DFT results

Q: What does PET-OMat-S (machine-learned potential) give for Co3V (P6_3/mmc) (biaxial ε∥ = +3%, (0001) plane)?
A: The strain energy per atom is 26.61 meV per atom and the average in-plane stress (tensile positive) is 12.13 GPa.